{"formula": "BF3 adsorbed on OH-terminated amorphous Al2O3 (7.2 OH nm⁻²)", "case": "molecular adsorption, coverage 0.90 nm⁻²", "xc": "HSE06-D3//r²SCAN+rVV10", "remark": "not checked against measurements; one small patch, and a learned potential made the glass; the surface is metastable, as it has a lower form; a bond of the surface opens", "adsorption energy (negative if bound) [eV]": -1.68}